DFT results

[LDA] GaAg₂BSeS₃ in P1: ΔE_mix vs. I4̄ Ag₂GaBS₄ and I4̄ Ag₂GaBSe₄ = 0.436 meV atom⁻¹